Computed values

r2SCAN run on SiC (P63mc), slip by 1/3[2-1-10] on (0001), 4H polytype, in the shuffle set, with 2×10²⁰ free electrons per cm³ (remark: not checked against measurements) finished: γ_usf with in-plane atomic positions held fixed and relaxation along the plane normal = 4198 mJ/m², normalized displacement at the GSFE curve maximum, with atoms relaxed only normal to the fault plane = 0.5, τ_max (relaxed only along the normal) = 43.77 GPa
ωB97X-D3(BJ) run on gaseous Nb(NMe2)2, name: bis(dimethylamido)niobium finished: zero-point energy correction = 4.440 eV
LAK on r²SCAN geometries run on amorphous-phase InGaZnO4, In atom (bonded to 5 O; to 6 O without the defect; 3.30 Å from the defect) at interstitial H (charge -1; as H on metal; nearest metals In at 1.8 Å, In at 2.0 Å, Ga at 2.7 Å, Zn at 2.7 Å and Zn at 3.0 Å) (remark: such values missed their lab check, which had only other elements; a learned potential made the glass; usually not the lowest form at this charge; includes a lasting rearrangement of the glass) finished: ¹¹⁵In C_Q = -217 MHz
r²SCAN+rVV10 run on polar orthorhombic (Pca21) ZrO2 with La on 6.25% of the cation sites and Mo on 3.12% of the cation sites, stress-free, one quasi-random Zr29La2MoO64 cell (remark: not checked against measurements) finished: average high-frequency dielectric constant ε∞ = 5.13